First-principles data

Crystal & System & Functional & Remark & Quadrupole coupling C_Q of ¹⁷O [MHz] & Field-gradient asymmetry η \\
\hline
InGaZnO4 in a low-density amorphous state at 5.24 g/cm³ & O atom (bonded to 2 In and 1 Ga; 2.79 Å from the defect) at an O vacancy (charge 0; the missing O was bonded to 2 Ga and 1 Zn; nearest metals Ga at 1.4 Å, Ga at 1.6 Å, Zn at 2.2 Å, Ga at 3.3 Å and In at 3.3 Å) & DFT-r2SCAN & such values missed their lab check; a learned potential made the glass & 5.40 & 0.33 \\